Computed values

Within rev-vdW-DF2, H2* → 2 H* on the (100) facet of RuAl, Al-terminated and precovered with 14.9 Al per nm² (in-plane cell area 1.07 nm²) (remark: not checked against measurements; the layer is metastable) is found to have a reaction energy (each species adsorbed separately) of -0.25 eV.
Within RPBE//rev-vdW-DF2, CHCHCCHC(a) → CHCCHC(a) + CH(a) on the rhodium (100) surface (remark: not checked against measurements) is found to have a reaction energy (each species adsorbed separately) of -0.57 eV.
Within RPBE//rev-vdW-DF2, the surface reaction Ir(acac)2(ads) + H(ads) → Ir(acac)(ads) + Hacac(ads) on Ir(100) (Hacac: acetylacetone (enol), acac: acetylacetonate) (remark: this method puts whole depositions too far uphill) is found to have a reaction energy (each species adsorbed separately) of -0.18 eV.
Within r²SCAN+rVV10//rev-vdW-DF2, the step Si3H8* → SiH3SiH2SiH2* + H* on O-precovered CsCl-type RuSi(110) (Ru/Si termination, 12.3 O nm⁻²) (in-plane cell area 0.97 nm²) (remark: not checked against measurements; the surface itself rearranges; the layer rearranges into a lower form than its reference; an adsorbed state may be short-lived; it may split as it lands; the layer has a lower arrangement that the search missed; the search may have missed a lower arrangement of the layer; may include a further rebuilding of the surface) is found to have a reaction energy (each species adsorbed separately) of -0.05 eV.
HCHO* ⟶ HCO* + H* on the Si-terminated ZrSi2(021) surface (c < a < b) was studied in RPBE//rev-vdW-DF2 (remark: not checked against measurements), where its reaction energy (each species adsorbed separately) equals 0.23 eV.
SiIN(CH3)2(ads) → SiN(CH3)2(ads) + I(ads) on tetragonal MoSi2(110) (Mo/Si termination) was studied in rev-vdW-DF2 (remark: not checked against measurements; an adsorbate has partly split), where its reaction energy (each species adsorbed separately) equals -0.07 eV.
the reaction Al(N(CH3)2)2I* → Al(N(CH3)2)2* + I* on Al-terminated D023-ZrAl3(110) was studied in RPBE//rev-vdW-DF2 (remark: this method puts whole depositions too far uphill), where its reaction energy (each species adsorbed separately) equals -0.32 eV.
the reaction Al(acac)I* → Al(acac)* + I* on Al/Cu-terminated θ-CuAl2(101) (acac: acetylacetonate) was studied in optB88-vdW//rev-vdW-DF2 (remark: this method puts whole depositions too far uphill), where its reaction energy (each species adsorbed separately) equals 0.51 eV.
Within r²SCAN+rVV10, the etch step *RuOCl2 + *Cl → RuOCl3(g) (the Ru is an adatom, and takes Cl from the terrace) on Ru(10-10) + 1.1 Cl nm⁻² (terrace) (surface area of 0.92 nm² per cell) (remark: not checked against measurements; r2SCAN+rVV10's magnetism here may be an artefact; the open-shell product is less sure) is found to have a reaction energy (to the separated products) of 8.27 eV.
the reaction Al(dmap)(CH3)2* → Al(CH3)2* + dmap* on Al/Cu-terminated η2-CuAl(001) (axes b < c < a) (dmap: 1-dimethylamino-2-propoxide) was studied in RPBE//rev-vdW-DF2 (remark: this method puts whole depositions too far uphill), where its reaction energy (each species adsorbed separately) equals 0.14 eV.
the decomposition of surface-bound CH2CH to surface-bound CH2 and CH on aluminum-terminated NiAl(100) was studied in RPBE//rev-vdW-DF2 (remark: not checked against measurements), where its reaction energy (each species adsorbed separately) equals -0.56 eV.
Within RPBE//r²SCAN+rVV10, the etch step F(g) → F (on its neighbour Ge), with the surface's Ge-Ge parted (the first reaction of F• near the Ge-Ge chain bond of (*Ge)(*GeF)2GeF) on Ge(110), with one F on each top Ge atom (1.36 nm² cell) (remark: not checked against measurements) is found to have a reaction energy (from the separated reactants to the product) of -2.86 eV.
the reaction CH2CCH* → CH2C* + CH* on Pt(111) was studied in RPBE//rev-vdW-DF2 (remark: not checked against measurements), where its reaction energy (each species adsorbed separately) equals -0.59 eV.
The reaction SiH3* → SiH2* + H* (decomposition of an adsorbed fragment; the group's H moves to a surface C atom that is two bonds from its site) at two neighbouring top atoms (C-SiH3 and bare C) on otherwise H-covered diamond(111) surface (in-plane supercell area of 0.88 nm²) was studied in r²SCAN+rVV10 (remark: not checked against measurements), where its reaction energy equals -0.40 eV.
Within optB88-vdW//rev-vdW-DF2, Si2H6* + Cl* → SiH3SiH2* + HCl* over Mo(321) at an Cl precoverage of 7.2 per nm² (in-plane cell area 1.11 nm²) (remark: not checked against measurements; the layer rearranges into a higher form than its reference, and a lower one may exist; an adsorbed state may be short-lived; it may split as it lands; an adsorbate has partly split) is found to have a reaction energy (each species adsorbed separately) of 0.64 eV.
The reaction WCl4* → WCl3* + Cl* (further dissociation; following WCl5 → WCl4* + Cl*; the grafted W is bonded to seven Cu of the surface) on clean copper (111) surface (A = 0.88 nm² per surface cell) was studied in r²SCAN+rVV10 (remark: not checked against measurements), where its reaction energy equals 0.28 eV.
The reaction O-H* + ZrCl4 → O-ZrCl3* + HCl (first ligand exchange) on hydroxyl-covered (0001) face of hexagonal La2O3 with an areal density of 10.0 OH nm⁻² (A = 1.20 nm² per surface cell) was studied in rev-vdW-DF2//r²SCAN+rVV10 (remark: not checked against measurements), where its reaction energy (from the separated reactants to the separated products) equals -2.24 eV, its reaction energy (from the separated reactants to the separated products, at the best site found) equals -2.41 eV, its reaction energy (from the separated reactants to the adsorbed products, before desorption) equals -2.85 eV and its desorption energy of the gaseous product equals 0.61 eV.
Within rev-vdW-DF2, WO(C2H5)F3* → WO(C2H4)F3* + H* on W(110) (remark: this method puts whole depositions too far uphill) is found to have a reaction energy (each species adsorbed separately) of -0.84 eV.
the reaction H2* → 2 H* on Si-terminated tetragonal WSi2(112) precovered with 8.0 Cl per nm² (1.24 nm² cell) was studied in rev-vdW-DF2 (remark: not checked against measurements; the surface itself rearranges; the layer rearranges into a lower form than its reference; the layer has a lower arrangement that the search missed; may include a further rebuilding of the surface; the products may have a lower form, or attract), where its reaction energy (each species adsorbed separately) equals 0.29 eV.
The etch step (*Si)Si(OH)3 + H2O(g) → *SiH + Si(OH)4(g) (H2O breaking the last Si-Si back bond; once the site has reacted with 2 H2O) on H-terminated Si(110) (one H per surface Si atom) (simulation cell of 1.25 nm²) was studied in HSE06-D3(BJ)//r²SCAN+rVV10 (remark: not checked against measurements; may include the relief of strain in an etched pit), where its reaction energy (from the separated reactants to the separated products) equals -2.23 eV, its reaction energy (from the separated reactants to the adsorbed products, before desorption) equals -2.66 eV and its desorption energy of the gaseous product equals 0.43 eV.
the reaction Ti(CH3CH(CH3)O)2* → Ti(CH3CH(CH3)O)(CH3C(CH3)O)* + H* on Si/Ti-terminated C54-TiSi2(131) (axes a < b < c) was studied in RPBE//rev-vdW-DF2 (remark: this method puts whole depositions too far uphill), where its reaction energy (each species adsorbed separately) equals 0.55 eV.
Within r²SCAN+rVV10//rev-vdW-DF2, Hf(NH2)F2* → Hf(HF)(NH)F* on Hf/N-terminated HfN(100) (remark: this method puts whole depositions too far uphill) is found to have a reaction energy (each species adsorbed separately) of 2.16 eV.
The etch step (*Br)2(*O)2(*OH)3YBr → the surface without it + YBr3(g) (YBr3 leaving; once the site has reacted with 3 HBr) on (111)-oriented bixbyite Y2O3 with a clean surface (surface area of 1.94 nm² per cell) was studied in rev-vdW-DF2//r²SCAN+rVV10 (remark: not checked against measurements), where its reaction energy (to the separated products) equals 5.22 eV.
Within rev-vdW-DF2//r²SCAN+rVV10, the reaction O-H* + InMe2(dmp) → O-InMe(dmp)* + CH4 (first ligand exchange; dmp = 3-dimethylaminopropyl) on OH-covered bixbyite In2O3(111), bridging OH site density 3.4 per nm² (A = 1.78 nm² per surface cell) (remark: not checked against measurements) is found to have a reaction energy (from the separated reactants to the separated products) of -1.54 eV, a reaction energy (from the separated reactants to the separated products, at the best site found) of -1.82 eV, a reaction energy (from the separated reactants to the adsorbed products, before desorption) of -1.74 eV and a desorption energy of the gaseous product of 0.20 eV.